First-principles data

Sn₃GeTe₄Se₄, 2D slab / PBE (remark: doubtful: it includes the strain energy of another functional's geometry) / enthalpy of formation: -0.11 eV atom⁻¹